Computed values

Formula	Space group	System	Method	Remark	Result
alpha-quartz SiO2	-	Ge_{Si}–Sn_{Si}, net magnetization 0 μB (q = 0), 1 μB (q = -1)	DD-r2SCAN	the same atoms are lower as another defect; such values missed their lab check	classical (Franck-Condon) emission energy for radiative electron capture at charge 0 0.82 eV; vertical optical ionization energy, electron to the conduction band, initial charge state -1 4.94 eV; vertical optical emission energy, defect to valence band, charge -1 before capture 5.64 eV; E_abs for hole photoemission to the valence band from q = 0 (vertical) 9.76 eV
Sc-O cleavage reaction in the wet etch of Sc silicate by aqueous OH⁻ (model cluster Sc(OH)2(H2O)-OSi(OH)3)	-	hydrolytic pathway, 1 M etchant, 3 added explicit waters	LC-ωPBE-D3(BJ)/SMD//B3LYP-D4	this method missed its lab check; the change with temperature is unreliable; the metal has fewer neighbors than in many solids, so may react far more easily than its film; the metal may hold too few waters; ωB97M-V's barriers on metals are below measured ones; forms with a further bridge, which can be much lower, were left out	log10 of the Eyring rate constant per bond (s⁻¹) at 80 °C and 1 M etchant 6.6
OsSi (osmium silicide)	Pm-3m	free-standing [110] NW (diameter 0.97 nm), 24 atoms per unit cell, composition Os12Si12	PBEsol on rescaled r2SCAN geometries	not checked against measurements	excess energy with respect to bulk at 0 K 0.892 eV per atom; excess energy per unit nominal surface area at 0 K 2.72 J m-2
substitutional P (on Si) at the (101) twin interface in Strukturbericht C54 TiSi2	-	2.49 solute atoms per nm², with a the shortest axis and c the longest	DFT-r2SCAN	the solute's site lies off the boundary plane	minimum P-Ti distance 2.52 Å; minimum P-Si distance 2.53 Å; Q_Bader of solute P -1.21 e; increase in normal expansion over the pure, solute-free grain boundary 0.01 Å